Simulation summary

LAK on r2SCAN geometries gives an O atom (bonded to 1 In and 3 Ga; to 1 In and 2 Ga without the defect; 2.87 Å from the defect) at an O vacancy (charge +2; the missing O was bonded to 2 In and 2 Ga; nearest metals Ga at 2.0 Å, Ga at 2.3 Å, In at 2.5 Å, In at 2.5 Å and Ga at 3.0 Å) in amorphous InGaZnO$_4$ quenched at 3 K/ps (remark: such values missed their lab check; a learned potential made the glass) a ¹⁷O quadrupole coupling constant (C_Q) of -2.95 MHz.